Simulation summary

As1 Ca2 K2 P1 in No. 99 by GGA-PBEsol -> E_f -0.82 eV/atom
As4 B2 Ga1 In1 in No. 38 by r2SCAN meta-GGA -> E_f 0.02 eV/atom
Al1 Ga2 In5 N8 in No. 1 by r2SCAN meta-GGA -> E_f -0.40 eV/atom
As4 Ca4 Hg1 Zn3 in No. 1 by PET-MAD-S 1.6+D3(BJ) (machine-learned potential) -> E_f -0.88 eV/atom
ordered In0.2Ga0.8N in No. 119 by PET-OMat-S (machine-learned potential) -> E_f -0.38 eV/atom
B1 K1 O2 in No. 122 by MACE-MPA-0 (machine-learned potential) -> E_f -2.19 eV/atom [experiment: B1 K1 O2 (R-3c): formation enthalpy = -981.6 kJ/mol (298.15 K)]
Co1 Cu8 in No. 139 by r2SCAN meta-GGA -> E_f 0.05 eV/atom
Cd1 Mg2 Se4 Te2 Zn3 in No. 8 by r2SCAN+rVV10 -> E_f -0.83 eV/atom